DFT results

clean W(110) surface, one impact of a neutral 25 eV F atom, incident along the normal, on a line that passes 0.87 Å from W at the top and 0.84 Å from W 2.1 Å below the top, slab at 0 K by r2SCAN molecular dynamics (remark: not checked against measurements; one trajectory, not a mean) -> final count N_broken of broken slab bonds 0.00